| Crystal | Space group | Method | Remark | Formation enthalpy [eV/atom] |
|---|---|---|---|---|
| Hf2VAu | P4/mmm | DFT-PBEsol | - | -0.24 |
| Zr2CN | Pmmn | DFT-r2SCAN | - | -1.56 |
| Al4BSb5 | Imm2 | vdW-DF-cx | doubtful: it includes the strain energy of another functional's geometry | 0.05 |
| CuInGe2O6 | R3 | r2SCAN+rVV10 | - | -1.51 |
| Cd3ZnHgSe3Te2 | Cm | DFT-r2SCAN | - | -0.59 |
| Na4SiCN4 | C2/m | r2SCAN+D4 | doubtful: it includes the strain energy of another functional's geometry | -0.41 |
| CaZnOS | P6_3mc | DFT-r2SCAN | - | -2.10 |
| Cd2MgS3 | P6_3mc | DFT-r2SCAN | - | -1.11 |